formula; space group; functional; free-carrier plasma frequency [eV]; square root of the mean-square Fermi velocity [×10⁵ m/s]; resistivity–mean free path product (ρλ) [×10⁻¹⁶ Ω m²]; minimum unscreened plasma frequency [eV]; ħω_p (max) [eV]; best-axis ρλ [×10⁻¹⁶ Ω m²]
HfBi4; No. 124; r²SCAN+rVV10; 3.89; 4.99; 18.1; 3.43; 4.68; 13.7
Au8Sn3; No. 12; DFT (r2SCAN); 5.41; 9.03; 16.1; 4.51; 6.56; 11.0